Calculations on BiAlO3 (P21/c) (no spin) with r2SCAN yield a volume per atom of 15.6 Å³/atom.
Calculations on Ti₂RhCu₂Ge₂Si₂ (P4/nmm) with r2SCAN yield a mass density of 6.71 g/cc, an E_compound − E_competing phases of 145 meV/atom, a cohesive energy of 4.80 eV atom⁻¹ and a DOS at the Fermi level of 0.34 per eV per atom.
With r2SCAN, we obtain for ScGa₃O₃ (P-31m) an E_f of -1.83 eV atom⁻¹.
With PBEsol+DMFT at 600 K with a fixed double counting, we obtain for NaSr₄LaTi₄V₂N₁₂ (P4mm) (double counting: fixed, bands: pbesol, kelvin: 600) a minimum of the magnetic-ion character at the VBM and at the CBM (DMFT, 0 if gapless or if the gap is set by a wide band) of 0.00 %.
With r²SCAN+rVV10, we obtain for AlMoO₃(PO₄) (P1) an E_f of -2.54 eV atom⁻¹.
With HSE06, we obtain for CsCoO2 (P212121) a volume per atom of 18.1 Å³/atom.
Calculations on CrTi₃Se₆S₂ (R-3m) with r²SCAN+rVV10 yield a volume per atom of 21.0 Å³/atom.
With r2SCAN, we obtain for Nb₃V₂N₆ (P6₃/mcm) a volume per atom of 10.3 Å³/atom.
Calculations on AlRuO₄ (P-42₁m) with HSE06 yield a calculated energy band gap of 1.48 eV.
With HSE06, we obtain for Mg₂AsBr (R-3m) a calculated energy band gap of 1.43 eV.
With r2SCAN, we obtain for HfTaFe₄Sn₂ (P4/mmm) a shear modulus of 89 GPa and an E of 221 GPa.
With r2SCAN, we obtain for Zn₂V₂O₇ (P2₁/c) a mass density of 4.08 g/cc and a cohesive energy of 5.16 eV atom⁻¹.
Calculations on In₂Ge (P-3m1) with PBEsol yield a total magnetic moment per atom of 0.00 μ_B/atom.
Calculations on Cu₂O(NO₃)F (Fdd2) with r²SCAN+rVV10 yield a largest site-resolved magnetic moment of 0.64 Bohr magnetons, a saturation magnetization of 0.00 T and an energy of the lowest non-ferromagnetic order relative to the ferromagnetic state of -4 meV per magnetic atom.
Calculations on MnBe₂ (Fd-3m) with r2SCAN yield a total magnetic moment per atom of 0.00 μ_B/atom.
Calculations on MgNi₄CrO₇ (C2/m) with HSE06 yield a total magnetic moment per atom of 0.00 μ_B/atom.
Calculations on a (100)-oriented surface of AgSbTe (P-1) with r²SCAN+rVV10 yield a surface energy per unit area of 0.36 J m-2.
Calculations on K₅Ba₄Ru₂Nb₈O₃₀ (P4/m) with r2SCAN yield a volume per atom of 13.2 Å³/atom.
With r2SCAN, we obtain for NaMoRe₂O₆ (P-1) a mass density of 8.86 g/cc, an E_compound − E_competing phases of 68 meV/atom and a DOS at the Fermi level of 0.10 per eV per atom.
With r2SCAN, we obtain for MgSi₅ (P31m) an E_f of 0.02 eV atom⁻¹.
Calculations on Cu₃FeRh₄O₉ (P-6m2) with r²SCAN+U yield a mass density of 6.77 g/cc and an E_compound − E_competing phases of 17 meV/atom.
With r2SCAN, we obtain for ordered Mg₀.₅Cd₀.₅O (R-3m) an E_f of -2.06 eV atom⁻¹.
Calculations on Sr₃MgTcO₆ (R-3c) with HSE06 yield a calculated energy band gap of 3.35 eV.
With r2SCAN, we obtain for Mo₃N₄ (Pbcn) a largest site-resolved magnetic moment of 0.81 Bohr magnetons, a saturation magnetization of 0.00 T, an abs((N_↑ − N_↓)/(N_↑ + N_↓)) at E_F of 0.00 % and an energy of the lowest non-ferromagnetic order relative to the ferromagnetic state of -108.2 meV per magnetic atom.